{"formula": "MoCl5 adsorbed on Si-terminated tetragonal MoSi2(112) precovered with 6.5 Cl per nm²", "case": "1.24 nm² cell", "xc": "rev-vdW-DF2", "remark": "the surface itself rearranges; the layer rearranges into a higher form than its reference, and a lower one may exist; an adsorbed state may be short-lived; may include a further rebuilding of the surface", "shortest bond from adsorbate Cl to surface Si [Å]": 2.19, "longest Mo-Cl bond length within the adsorbate [Å]": 2.65}